Computed values

According to PBEsol on HSE06 geometries, a gold–fluorine defect pair (Au<sub>Si</sub>–F<sub>i</sub>) in Si (charge -1, spin 1/2, about Cs symmetry, nucleus: Si with 4 Si at 2.36 Å, 3.8 Å from the atom with the most spin, mean of 2 alike) (remark: a mean over unlike nuclei or directions; sensitive to the k-mesh; rough, as it's sensitive to the k-mesh; the isotropic part lacks core polarization) has a ²⁹Si isotropic hf coupling (A<sub>xx</sub> + A<sub>yy</sub> + A<sub>zz</sub>)/3 of -11.4 MHz and an anisotropic HF interaction constant b for ²⁹Si (defined by A∥ = a + 2b) of -1.84 MHz.